Within r2SCAN + Kubo-Greenwood on PBEsol geometries, randomly placed Ti atoms on Al sites in IrAl [Pm-3m] (11.8 per 100 lattice sites, or 24% of the Al sites, atoms at rest, averaged over directions) (remark: spin-orbit coupling, which is left out, would probably raise it; a cell changed shape, which a film might not allow) is found to have a residual resistivity ρ$_0$ of 63.0 micro-ohm cm and a ratio of residual resistivity ρ$_0$ to defect content of 5.3 μΩ cm per % of sites.
Within r2SCAN molecular dynamics, the recoil ejection of Zn from the surface of rearranged form of fluorinated wurtzite ZnO(10-10), with F (kick along the outward normal to the Zn atom, which has 4 Zn-F and 1 Zn-O bonds to the surface and lies 1.34 Å below the highest atom, 1.34 nm² cell at 0 K, one trajectory after a recoil of 4.854 eV, the departing fragment being the kicked atoms with any ligands that hung on them, less any that have broken away) (remark: may be off, as the trajectory didn't conserve energy well) is found to have a restoring (binding) force on the ejecting fragment at 15.32 fs of 3.61 eV/Å, a restoring (binding) force on the ejecting fragment at 33 fs of 1.43 eV/Å, a restoring (binding) force on the ejecting fragment at 50.99 fs of 1.03 eV/Å, a restoring (binding) force on the ejecting fragment at 74.99 fs of 1.22 eV/Å, a restoring (binding) force on the ejecting fragment at 104.99 fs of 1.81 eV/Å and a restoring (binding) force on the ejecting fragment at 152.99 fs of 1.18 eV/Å.
the wet-etch step in which HF in water breaks the Si-O bond of the SiO$_2$ cluster model SiF$_3$-OSi(OH)$_3$ (1 further explicit water, etchant at 1 mol/L, associative path) was studied in LC-ωPBE-D3(BJ)/SMD//B3LYP-D4 (remark: this method missed its lab check; a structure keeps a stray imaginary mode), where its relative Gibbs energy of the adduct INT2 (25 °C, separated reactants as zero) equals 26.7 kJ/mol.
the 1st TS for In-N cleavage with HF$_2$⁻(aq) as the etching species and the In(NH$_2$)$_2$(NH$_3$)-NHIn(NH$_2$)$_2$(NH$_3$) cluster standing in for InN (3 further explicit waters, etchant at 1 mol/L, a path on which the metal first binds the new group; at this point: In-F forms) was studied in B3LYP-D4/C-PCM, where its In-N bond distance (bond to the leaving group) equals 2.187 Å, its imaginary frequency magnitude equals 82 cm^-1, its bond-forming In–F distance equals 2.680 Å and its angle between the forming bond and the leaving-group bond equals 81 deg.